Q: What does scalar-relativistic LDA give for an isolated pair of neutral O and La atoms (lowest electronic state found, head-on collision, by centre-of-mass energy) (remark: not checked against measurements)?
A: The internuclear separation at closest approach for E = 1000 eV is 0.4741 Å.

Q: What does HSE06 on r2SCAN geometries give for a Zn atom (bonded to 4 O at 1.89 to 2.06 Å) in amorphous InGaZnO₄ quenched at 270 K/ps (defect-free, quenched sample 8) (remark: such values missed their lab check; a learned potential made the glass)?
A: The ⁶⁷Zn quadrupole coupling constant (C_Q) is -24.6 MHz.

Q: What does DFT-r2SCAN give for an O atom (bonded to 3 In; 3.01 Å from the defect) at an O vacancy holding one H (charge -1; as H on metal; the missing O was bonded to 3 In; nearest metals In at 1.9 Å, In at 2.0 Å, In at 2.4 Å, In at 2.7 Å and Zn at 4.0 Å) in amorphous indium-zinc oxide (5:1 In:Zn) (remark: not checked against measurements; a learned potential made the glass; the structure isn't a minimum in HSE06; it may ionize in a larger cell; metals trap two of the electrons, and in HSE06 such forms are almost never as stable as charge +1; without the cell's charged background, about 0.2 eV higher per unit of positive charge; with the core hole its sign may differ)?
A: The initial-state O 1s core-level binding energy shift relative to the O average in the defect-free film is -0.33 eV and the initial-state O 1s core-level binding energy shift relative to the same atom in the defect-free structure is 0.02 eV.

Q: What does r2SCAN+rVV10 give for polar orthorhombic (Pca21) Hf0.5Zr0.5O2 with Cr on 18.8% of the cation sites and compensating vacancies on 4.69% of the O sites (stress-free, one quasi-random Hf13Zr13Cr6O61 cell)?
A: The effective coordination of O atoms is 3.3 and the mean bond length around O is 2.099 Å.